DFT results

[r²SCAN on HSE06 geometries] baddeleyite (ZrO2), carbon–fluorine defect pair (C_O–F_O), charge 0, spin 1/2, on the O site with 4 Zr at a mean 2.21 Å and the O site with 3 Zr at a mean 2.09 Å, about C1 symmetry, nucleus: Zr with 5 O at 2.03 to 2.30 Å, 1 C at 2.20 Å and 1 F at 2.35 Å, 2.2 Å from the atom with the most spin (remark: this charge is never the stable one; the sign means little, as η is near 1): e²qQ/h (⁹¹Zr) = -40.4 MHz